{"compound": "amorphous Ga-Zn oxide (Ga:Zn = 1:2)", "system": "Zn atom (neighbours O at 1.92, 1.96 and 2.31 Å; H at 1.62 Å; nearest metal Zn at 2.92 Å; 1.62 Å from the defect) at an O vacancy holding one H (charge -1; as H on metal; the missing O was bonded to 4 Zn; nearest metals Zn at 1.8 Å, Zn at 1.8 Å, Zn at 2.0 Å, Zn at 2.2 Å and Ga at 3.1 Å)", "method": "r²SCAN ΔSCF", "remark": "not checked against measurements; a learned potential made the glass; it may ionize in a larger cell; metals trap two of the electrons, and in HSE06 such forms are almost never as stable as charge +1; without the cell's charged background, about 0.2 eV higher per unit of positive charge", "ΔBE(Zn 2p) relative to the Zn mean in the defect-free film [eV]": 0.20}
{"compound": "amorphous Ga-Zn oxide (Ga:Zn = 1:5)", "system": "Zn atom (with a share of the trapped electrons; neighbours O at 1.92, 1.97 and 2.11 Å; nearest metal Zn at 2.38 Å; 1.75 Å from the defect) at an O vacancy (charge 0; the missing O was bonded to 4 Zn; nearest metals Zn at 1.6 Å, Zn at 1.7 Å, Zn at 1.9 Å, Zn at 2.4 Å and Zn at 3.1 Å)", "method": "HSE06 ΔSCF on r²SCAN geometries", "remark": "not checked against measurements; a learned potential made the glass", "ΔBE(Zn 2p) relative to the Zn mean in the defect-free film [eV]": -0.73}
{"compound": "amorphous In-Zn-O with In:Zn = 2:1", "system": "Zn atom (with a share of the trapped electrons; neighbours O at 1.98, 1.98 and 2.18 Å; nearest metal In at 2.58 Å; 1.77 Å from the defect) at an O vacancy (charge 0; the missing O was bonded to 3 In and 1 Zn; nearest metals Zn at 1.8 Å, In at 1.8 Å, In at 2.5 Å, In at 2.7 Å and Zn at 3.8 Å)", "method": "HSE06 ΔSCF on r²SCAN geometries", "remark": "not checked against measurements; a learned potential made the glass", "ΔBE(Zn 2p) relative to the Zn mean in the defect-free film [eV]": 0.05}
{"compound": "non-crystalline In–Ga–Zn oxide with [In]:[Ga]:[Zn] = 1:3:6", "system": "Zn atom (neighbours O at 1.90, 1.98, 2.03 and 2.04 Å; nearest metal Zn at 2.69 Å), sample 7, generated by quenching, no defect introduced", "method": "r²SCAN ΔSCF", "remark": "not checked against measurements; a learned potential made the glass", "ΔBE(Zn 2p) relative to the Zn mean in the defect-free film [eV]": 0.44}
{"compound": "amorphous In-Zn-O with In:Zn = 1:2", "system": "Zn atom (neighbours O at 1.88, 1.98 and 2.01 Å; H at 1.68 Å; nearest metal Zn at 2.88 Å; 1.68 Å from the defect) at an O vacancy with two H 4.1 and 4.2 Å away (charge 0; as two H on metals; the missing O was bonded to 4 In; the metals nearest to the vacant site are In at 2.3 Å, In at 2.6 Å, In at 2.6 Å, In at 2.8 Å and Zn at 3.0 Å)", "method": "LAK ΔSCF on r²SCAN geometries", "remark": "not checked against measurements; a learned potential made the glass", "ΔBE(Zn 2p) relative to the Zn mean in the defect-free film [eV]": -0.04}